DFT results

gallium(II) oxide (P4<sub>1</sub>2<sub>1</sub>2); r²SCAN (remark: signs depend on the cell's orientation); piezoelectric coefficient d<sub>14</sub> -2.4 pC/N
Ba2NbO(PO4)2F (P21); r²SCAN (remark: signs depend on the cell's orientation); piezoelectric coefficient d<sub>34</sub> 0.8 pC/N; piezoelectric coefficient d<sub>36</sub> 0.8 pC/N